When NbPdAu7 (Imm2) is calculated with PET-OMAD-S (machine-learned potential), the transverse speed of sound in a polycrystal is 1.251 km/s and the elastic Debye temperature is 165.5 K.

When Co5Ni (P-62m) is calculated with r²SCAN, the lattice constant a is 4.287 Å, the lattice constant c is 3.992 Å, the density is 9.235 g/cm³, the mean distance to the nearest neighbour is 2.454 Å and the shortest distance between two atoms is 2.454 Å.